Simulation summary

2H-aluminum nitride, Ga-for-Al substitution complexed with a missing N atom, charge 0, spin 1/2, about C1 symmetry, nucleus: Al with 3 N at 1.87 to 1.90 Å, 3.13 Å from the atom with the most spin; DD-PBE0 on HSE06 geometries; ²⁷Al quadrupolar coupling constant 11.8 MHz; spin density integrated over the atom's Voronoi cell 0.142 electrons
α-alumina, Ga-for-Al substitution complexed with a Ge-for-Al substitution, charge 0, spin 1/2, about C3 symmetry, nucleus: Al with 6 O at 1.84 to 1.98 Å, 2.85 Å from the atom with the most spin, mean of 3 alike; PBEsol on HSE06 geometries (remark: this charge is never the stable one); ²⁷Al quadrupolar coupling constant 2.06 MHz; spin density integrated over the atom's Voronoi cell -0.001 electrons